Calculated properties

monoclinic ordered BeSnP1.5Sb0.5 (space group C2, No. 5) by optB88-vdW (remark: doubtful: it includes the strain energy of another functional's geometry) => enthalpy of formation -0.2 eV atom⁻¹
orthorhombic ordered Cd0.25Mg0.5Zn0.25Se0.25Te0.75 (space group Amm2, No. 38) by DFT-PBEsol => enthalpy of formation -0.6 eV atom⁻¹
monoclinic ordered Mg0.5Hg0.5Se (space group Cm, No. 8) by DFT-HSE06 => enthalpy of formation -0.9 eV atom⁻¹
orthorhombic B6 In1 P7 (space group Imm2, No. 44) by DFT-PBEsol => enthalpy of formation -0.2 eV atom⁻¹
orthorhombic Ir2 Rh1 Ta3 Zr6 (space group Cmmm, No. 65) by DFT-r2SCAN => enthalpy of formation -0.4 eV atom⁻¹
ScLiZnAl (space group F-43m) by DFT-PBEsol => enthalpy of formation -0.3 eV atom⁻¹
KAg3ZrSe4 (space group P-43m) by DFT-PBEsol => enthalpy of formation -0.7 eV atom⁻¹
YTiO (space group P4/nmm) by MACE-MPA-0 (machine-learned potential) => enthalpy of formation -1.9 eV atom⁻¹
Ni2In-type SrF2 by DFT-PBEsol => enthalpy of formation -3.8 eV atom⁻¹; vs experimental value: SrF2 (Fm-3m): formation enthalpy = -1214 kJ/mol (298 K)
orthorhombic Pt2 Ta1 (space group Immm, No. 71) by DFT-HSE06 (remark: doubtful: it includes the strain energy of another functional's geometry) => enthalpy of formation -0.9 eV atom⁻¹
Cs2RbInF6 (space group R-3) by SCAN+rVV10 => enthalpy of formation -3.0 eV atom⁻¹
cubic La6 N1 O1 Sn2 (space group Fm-3m, No. 225) by BLYP => enthalpy of formation -1.3 eV atom⁻¹
tetragonal Al3 Cu1 P2 S2 (space group P-4m2, No. 115) by r2SCAN+D3(BJ)-ATM => enthalpy of formation -0.9 eV atom⁻¹
triclinic ordered Zn0.5Hg1.5WO4 (space group P1, No. 1) by DFT-r2SCAN => enthalpy of formation -1.6 eV atom⁻¹
A15 Zr3Au by DFT-PBEsol => enthalpy of formation -0.4 eV atom⁻¹
tetragonal Ge1 S1 Y2 (space group I-42d, No. 122) by PET-MAD-S 1.6 (machine-learned potential) => enthalpy of formation -1.2 eV atom⁻¹
orthorhombic O2 Pb1 (space group Pnnm, No. 58) by DFT-PBEsol => enthalpy of formation -0.9 eV atom⁻¹; vs experimental value: O2 Pb1 (P42/mnm): formation enthalpy = -66.1 kcal/mol, or -0.955 eV/atom (298 K)
Ag3TaSSe3 (space group R3m) by DFT-HSE06 => enthalpy of formation -0.6 eV atom⁻¹
cubic Al1 Ge1 Ni1 (space group F-43m, No. 216) by DFT-PBEsol => enthalpy of formation -0.5 eV atom⁻¹
orthorhombic Au1 Cd5 Pd2 (space group Cmmm, No. 65) by r2SCAN+SOC => enthalpy of formation -0.3 eV atom⁻¹
A15 Nb3Te by PET-OMAD-S (machine-learned potential) => enthalpy of formation -0.2 eV atom⁻¹
monoclinic C2 Nb1 Ti3 (space group Pm, No. 6) by DFT-r2SCAN => enthalpy of formation -0.7 eV atom⁻¹
orthorhombic Hg1 Na2 S2 Se2 Si1 (space group Fmm2, No. 42) by r2SCAN-L (remark: doubtful: it includes the strain energy of another functional's geometry) => enthalpy of formation -0.8 eV atom⁻¹
trigonal Hf1 S6 Ti1 Zr1 (space group P312, No. 149) by rVV10 => enthalpy of formation -1.6 eV atom⁻¹
tetragonal Al1 Hf1 Ni6 (space group P4/mmm, No. 123) by PET-OMat-S (machine-learned potential) => enthalpy of formation -0.5 eV atom⁻¹
tetragonal Bi2 Ca3 O2 Sr2 (space group P-4m2, No. 115) by optB86b-vdW => enthalpy of formation -1.9 eV atom⁻¹
hexagonal Fe3 Pb1 Sb2 (space group P-6m2, No. 187) by AM05 (remark: doubtful: it includes the strain energy of another functional's geometry) => enthalpy of formation 0.2 eV atom⁻¹
trigonal Ag2 Al1 Y3 (space group P-3m1, No. 164) by PET-OMAD-S (machine-learned potential) => enthalpy of formation -0.4 eV atom⁻¹
monoclinic ordered In0.5Al0.5P0.25Sb0.25As0.5 (space group Pm, No. 6) by DFT-PBEsol => enthalpy of formation -0.2 eV atom⁻¹
TiCoAl (space group I4mm) by DFT-HSE06 => enthalpy of formation -0.3 eV atom⁻¹
monoclinic Ag2 Ca1 S1 Se3 Si1 (space group Cm, No. 8) by BEEF-vdW => enthalpy of formation -0.7 eV atom⁻¹
rhombohedral ordered Mg0.2Hg0.8Se0.6Te0.4 (space group R3m, No. 160) by DFT-PBEsol => enthalpy of formation -0.3 eV atom⁻¹